First-principles data

compound; symmetry; theory; result
A-type Pr2O3; P-3m1; r²SCAN; splitting of the top two valence bands 0.18 eV
Cs3Al2As3; #11; r2SCAN+rVV10 shifted to the HSE06 gap; "calculated onset–gap separation (E_onset − E_gap) 0.21 eV; optical absorption edge at 10 μm⁻¹ (direct transitions only) 2.77 eV; direct optical absorption coefficient α at λ = 589 nm 1.5 per μm; ideal solar conversion efficiency of a 0.5 micron thick PV cell without phonon-assisted absorption 21.0 %"
C4H4BrKN2O3; #14; r2SCAN+rVV10; "average QTAIM charge of K 0.90 e; average QTAIM charge of C 1.25 e; average QTAIM charge of O -1.24 e; average QTAIM charge of N -1.33 e; average QTAIM charge of H 0.31 e; average QTAIM charge of Br -0.75 e"
NaTlZn2Br6; #15; r2SCAN+rVV10; "electric field gradient Vzz at Na -0.89 ×10²¹ V/m²; (Vxx − Vyy)/Vzz at the Na site 0.01; Na quadrupolar coupling constant CQ (absolute value) 2.25 MHz; maximum sodium nuclear quadrupole resonance (NQR) frequency 1.12 MHz; electric field gradient Vzz at Tl 7.25 ×10²¹ V/m²; (Vxx − Vyy)/Vzz at the Tl site 0.61"
Mn2CoGe; #123; r²SCAN; "electric field gradient Vzz at Mn -6.04 ×10²¹ V/m²; (Vxx − Vyy)/Vzz at the Mn site 0.00; Mn quadrupolar coupling constant CQ (absolute value) 48.2 MHz; maximum manganese nuclear quadrupole resonance (NQR) frequency 14.5 MHz; electric field gradient Vzz at Co -2.23 ×10²¹ V/m²; (Vxx − Vyy)/Vzz at the Co site 0.00"
PbGe(BO3)2; #148; HSE; calculated electronic band gap 5.4 eV
UOBr; #166; r2SCAN+rVV10; "Br quadrupolar coupling constant CQ (absolute value) 18.5 MHz; maximum bromine nuclear quadrupole resonance (NQR) frequency 9.26 MHz"
La8GeSe3S4; R-3m; HSE; calculated electronic band gap 0.0 eV